Calculated properties

At the rev-vdW-DF2 with HSE06 band edges level, lanthanum incorporated on the titanium sublattice (LaTi) in tetragonal perovskite BTO (each chemical potential set to the energy per atom of the pure element) (remark: the perfect host is probably unstable at 0 K; not checked against measurements) shows a formation energy with Fermi level in mid gap of 2.81 eV and a most stable charge with Fermi level in mid gap of -1 e.
According to r2SCAN on HSE06 geometries, a hydrogen interstitial defect (H_i) in hexagonal lanthana (space group P-3m1, #164) (charge 0, spin 1/2, about D3d symmetry, nucleus: La with 7 O at 2.35 to 2.75 Å, 4.81 Å from the atom with the most spin, mean of 6 alike) (remark: this charge is never the stable one) has a net spin on the atom (in its Voronoi cell) of 0.004 electrons.
At the DD-r2SCAN level, substitutional Tc on the Ga site in InGaZnO4 (indium gallium zinc oxide) (space group #10) (cation-ordered structure, lowest-energy configuration for each charge state) (remark: not checked against measurements) shows a relaxation volume (charge +1, Fermi level at the valence band top) of 7.4 Å³ and a relaxation volume (charge +1, Fermi level at the conduction band bottom) of 11.1 Å³.
At the HSE06 level, a vacancy of Te beside a vacancy of Te across the layer in free-standing monolayer 2H-MoTe2 (remark: not checked against measurements) shows a formation energy when neutral (from solid Te) of 4.38 eV, a formation energy when neutral (Mo-rich) of 3.38 eV and a formation energy when neutral (Te-rich) of 4.38 eV.
According to a collision-limit estimate on ωB97M(2)//PBE0-D3(BJ), the gas-phase reaction LaPhCl2 → LaCl2 + Ph (remark: not checked against measurements) has a log10 of an upper bound on the high-pressure rate constant in s⁻¹ (200 °C) of -18.4, a log10 of an upper bound on the high-pressure rate constant in s⁻¹ (300 °C) of -11.9 and a log10 of an upper bound on the high-pressure rate constant in s⁻¹ (400 °C) of -7.3.
At the r2SCAN molecular dynamics level, the recoil ejection of F from the surface of F-modified Si(100) (3.4 F atoms/nm² added to the clean p(2×2) buckled-dimer surface) (one trajectory with 6.846 eV imparted along the outward normal to the topmost atom, F, held to the surface by 1 F-Si bond, 1.18 nm² surface cell at 0 K) shows a kinetic energy of the F along the normal (at 6.76 fs) of 5.20 eV, a kinetic energy of the F along the normal (at 14.9 fs) of 3.29 eV, a kinetic energy of the F along the normal (at 25.24 fs) of 1.94 eV, a kinetic energy of the F along the normal (at 36.06 fs) of 1.30 eV and a kinetic energy of the F along the normal (at 51.62 fs) of 0.94 eV.
According to r2SCAN+rVV10, planar-constrained hexagonal h-AlN with 25% of the cations replaced by Sc (in-plane cell vectors of the wurtzite phase's (0001) plane scaled by +3% biaxial strain, one special quasi-random Al36Sc12N48 cell) has a volume per cation site of 20.65 Å³, a c/a ratio of 1.307 and a mean in-plane stress (positive if tensile) of -10.4 GPa.
At the PBEsol on r2SCAN geometries level, an interstitial Mo atom in a-SiOₓ (x = 1.5) (most stable site in each amorphous cell, cell-averaged) (remark: not checked against measurements; the glass is a bond-switching model; this method may prefer other sites; inside a band) shows a transition level above valence band (+2/0) of -0.45 eV.
According to LDA, polar orthorhombic HfO2 (space group 29) with cation-site B at 6.25% and compensating O vacancies on 1.56% of the O sublattice (0 GPa, one Hf30B2O63 quasirandom supercell, spatially uniform +P to −P switching, cross-plane oxygen motion through Pbcm) (remark: the same calculation in r2SCAN+rVV10 missed its lab check; real films switch at far lower fields) has an intrinsic coercive field from the path's steepest slope (forward) of 41.3 MV/cm and an intrinsic coercive field from the path's steepest slope (backward) of 25.2 MV/cm.
At the scalar-relativistic CCSD(T) level, a free pair of neutral tellurium and cesium atoms (vs. Ecm, classical scattering on the repulsive part of V(r), lowest state found) (remark: not checked against measurements) shows a momentum-transfer cross section (at 100 eV) of 6.51 Å² and a momentum-transfer cross section (at 300 eV) of 4.00 Å².
At the scalar-relativistic Hartree-Fock level, a free pair of neutral zirconium and bismuth atoms (head-on impact, CM-frame energies, lowest electronic state obtained) (remark: not checked against measurements) shows a distance of closest approach (at 1000 eV) of 0.746 Å and a distance of closest approach (at 3000 eV) of 0.541 Å.
At the rev-vdW-DF2//r2SCAN+rVV10 level, the reaction O-H* + MoOF4 → O-MoOF3* + HF at a full inhibitor layer of acetylacetone (enol) (bound by Hacac + OH* → C5H7O2* + H2O; 3.6 per nm²), less one molecule per cell, on amorphous Al2O3 with 7.2 OH/nm² (in-plane cell area 1.11 nm²) (remark: not checked against measurements; one patch of a glass that a learned potential made; the slab has a lower form) shows a reaction energy (from the separated reactants to the adsorbed products) of -1.14 eV and a reaction energy (from the separated reactants to the separated products) of -0.75 eV.